DFT results

## rutile VO2 (P42/mnm), (100) surface, 9.2 Å film
PBE results
surface energy: 0.46 J/m2

## Al₂CS(112̄0) slab (R3m), film 6.8 angstroms in thickness
MACE-MPA-0 (machine-learned potential) results
surface energy: 0.98 J/m2

## Hg₂MgS₃(112̄0) slab (P3m1), film 8.2 angstroms in thickness
PET-OMat-S (machine-learned potential) results
surface energy: 0.27 J/m2

## FeB-type titanium monosilicide(100) slab, film 6.5 angstroms in thickness
PBEsol results
surface energy: 2.56 J/m2

## BiSbSe₄Tl₂(010) slab (C2/m), film 8.4 angstroms in thickness
PBEsol results
surface energy: 0.31 J/m2

## α-cristobalite-like CO2 (P41212), (001) surface, 12.7 Å film
PBE results
surface energy: -0.73 J/m2

## CsCl-type cobalt monosilicide(110) slab (Pm3̄m), film 5.8 angstroms in thickness
PBEsol results
surface energy: 1.20 J/m2

## TiO2 (P3121), (10-11) surface, 3.9 Å film
rigid-ion Morse (force field) results
surface energy: 1.07 J/m2
measured: TiO2 (rutile, P42/mnm): mean surface energy 2.2 J/m² (surface enthalpy)